Calculated properties

When Cs4PtCN2 [P4/mmm, #123] (no spin) is calculated with r2SCAN meta-GGA, the theoretical density is 5.36 g/cm3 and the crystal binding energy relative to isolated atoms is 3.53 eV/atom.
When scandium copper germanide (ScCuGe) [R3m, #160] (no spin) is calculated with r2SCAN meta-GGA, the theoretical density is 6.04 g/cm3, the crystal binding energy relative to isolated atoms is 4.58 eV/atom and the total density of states (TDOS) at E_F is 0.20 per eV per atom.
When NiPtAl intermetallic [P-3m1, #164] is calculated with r2SCAN meta-GGA, the magnetic moment per atom is 0.00 Bohr magnetons per atom.
When Lu2Fe2Ga11 intermetallic [I4/mmm, #139] is calculated with r2SCAN meta-GGA, the transport spin polarization for the optimal current direction is 9 %, the maximal altermagnetic spin-splitting energy is 0.65 eV, the mean altermagnetic spin-splitting energy ⟨ΔE⟩ is 0.164 eV and the energy of the lowest non-altermagnetic order relative to the lowest altermagnetic order is 8.1 meV per magnetic atom.
When barium thorium tantalum oxide (BaThTa2O8) [I-4, #82] is calculated with HSE06 hybrid DFT, the calculated minimum direct band gap is 6.11 eV.
When KAuCO3 [Cmmm, #65] is calculated with HSE06+D3, the calculated minimum direct band gap is 1.69 eV, the theoretical density is 5.59 g/cm3 and the decomposition energy ΔE_d (compound minus competing phases) is 47 meV per atom.
When Ba2ScAlTe3Se2 [Cmc21] is calculated with r2SCAN+rVV10, the magnetic moment per atom is 0.00 Bohr magnetons per atom.
When sodium cadmium chloride (NaCdCl3) [R-3m, #166] is calculated with HSE06 hybrid DFT, the calculated minimum direct band gap is 4.64 eV.
When K2Cu3O4 [C2/m] is calculated with r2SCAN meta-GGA, the cell volume per atom is 16.0 Å^3/atom.
We ran r2SCAN meta-GGA on Y2Co2Ga intermetallic [Immm, #71] and found that its theoretical density is 6.44 g/cm3, its decomposition energy ΔE_d (compound minus competing phases) is 70 meV per atom, its crystal binding energy relative to isolated atoms is 4.43 eV/atom and its total density of states (TDOS) at E_F is 0.35 per eV per atom.
We ran r2SCAN+rVV10 on NaBiTi2O6 (NBT) [I4mm, #107] and found that its theoretical density is 5.75 g/cm3 and its crystal binding energy relative to isolated atoms is 5.75 eV/atom. In the lab, Na0.5Bi0.5TiO3 (alloy, rhombohedral perovskite, R3c) shows a density of 6.01 g/cm³ (ceramic, X-ray density, powder XRD Rietveld).
We ran GGA-PBE on Ni6Mn3Se4S4 [R3m, #160] and found that its theoretical density is 5.92 g/cm3, its decomposition energy ΔE_d (compound minus competing phases) is 29 meV per atom, its crystal binding energy relative to isolated atoms is 4.10 eV/atom and its total density of states (TDOS) at E_F is 0.43 per eV per atom.